DFT results

GdY3RuI5 (space group Aem2) by r²SCAN => bulk elastic modulus 22 GPa
W$_{3}$GeSi$_{5}$ (space group P-4m2, tetragonal) by r²SCAN => bulk elastic modulus 226 GPa
LaNi$_{3}$Au$_{2}$ (space group P6/mmm, hexagonal) by GGA-PBEsol => bulk elastic modulus 147 GPa
W2Be2C3 (space group R-3m) by r²SCAN => bulk elastic modulus 324 GPa
rock-salt BaO (space group Fm-3m) by r²SCAN => bulk elastic modulus 76 GPa; vs lab value: bulk modulus = 74.06 GPa (298 K, isothermal)
BaPoO3 (space group R3c) by r²SCAN => bulk elastic modulus 61 GPa
Ba4Mn2TiSnO11 (space group P42/mmc) by r²SCAN => bulk elastic modulus 146 GPa
Nb$_{2}$Se$_{3}$ (space group P2$_{1}$/m, monoclinic) by r²SCAN => bulk elastic modulus 71 GPa
HgVTe$_{2}$ (space group P6$_{3}$/mmc, hexagonal) by r²SCAN => bulk elastic modulus 23 GPa
Th$_{2}$TeS (space group P6$_{3}$/mmc, hexagonal) by r2SCAN+rVV10 => bulk elastic modulus 97 GPa
boric oxide (B$_{2}$O$_{3}$) (space group P1, triclinic) by r2SCAN+rVV10 => bulk elastic modulus 9 GPa; vs lab value: B2O3 (amorphous): bulk modulus = 13 GPa (adiabatic)
LaPtIn (space group P-62m, hexagonal) by r²SCAN => bulk elastic modulus 94 GPa